First-principles data

formula  symmetry  case  method  result
SrBi2O6  P63/mcm  (10-12) surface, ending in O over O and Bi, from the bulk band edges  r2SCAN  IP 7.50 eV
tetragonal Sc₂Rh₅AlB₂  #127  (100) surface, outermost layer Sc, subsurface Rh  r2SCAN  workfunction 4.21 eV
monoclinic BiInTeS₂  #11  F_S defect, at (0.9, 0.25, 0.57), Wyckoff 2e, for the growth condition that minimizes the defect's E_f  r2SCAN+rVV10 with HSE06 band edges  E_f(q = +1, EF = E_VBM) -0.89 eV; E_f(q = -1, EF = E_VBM) 1.93 eV
monoclinic LaMg₁₁Ag  #12  (001) surface, outermost layer 2 Mg, subsurface 2 Mg and LaMg₂  r2SCAN  workfunction 3.66 eV
monoclinic CaNb₂O(P₄O₁₃)(P₂O₇)  #12  (111̄) surface, outermost layer half a plane of O, subsurface Ca, from the bulk band edges  r2SCAN  IP 9.00 eV
cubic BN  -  O_N–C_B pair  r2SCAN  E_rel (lowest found at r = 2.99 Å, q = +2, zero at the nearest pair) -0.89 eV
beta-BaZrF₆  -  Fᵢ defect  r2SCAN with HSE06 band edges  ε(+/0) − Ev 1.21 eV; Ec − ε(+/0) 7.50 eV; ε(0/-) − Ev 2.42 eV; Ec − ε(0/-) 6.30 eV
Zn2(BO3)(OH)  P21  (001) surface, ending in H over O, from the bulk band edges  r2SCAN  conduction band minimum below the vacuum level 3.47 eV